Computed values

| Formula | Space group | Functional | R at λ = 450 nm [%] | R at λ = 550 nm [%] | R at λ = 633 nm [%] | R at λ = 650 nm [%] |
|---|---|---|---|---|---|---|
| Mg4Rh3Cu | I4/mmm | r²SCAN | 53 | 62 | 65 | 65 |
| WTcIr2 | Cmcm | r²SCAN | 61 | 57 | 55 | 55 |
| Mg2Ni12P7 | P-6 | r²SCAN | 42 | 50 | 52 | 53 |
| La3Pt4Sn4 | Immm | r²SCAN | 49 | 49 | 53 | 53 |
| Mg3Rh4Si | I4/mmm | r²SCAN | 50 | 54 | 55 | 55 |
| Ca2Pd6Ge | C2/m | r²SCAN | 51 | 54 | 57 | 58 |
| ThTe | Pm-3m | r²SCAN+rVV10 | 27 | 37 | 42 | 42 |
| La2Ni3PdSn4 | P-4m2 | r²SCAN | 40 | 45 | 50 | 49 |
| Ba2Zn4GaAl3 | P-4m2 | r²SCAN | 55 | 54 | 55 | 55 |
| CuZnGa | Pnma | r²SCAN | 67 | 64 | 70 | 71 |
| Zr6RhSb2 | P-62m | r²SCAN | 47 | 54 | 54 | 54 |
| LaMgIr | P-62m | r²SCAN | 53 | 53 | 53 | 53 |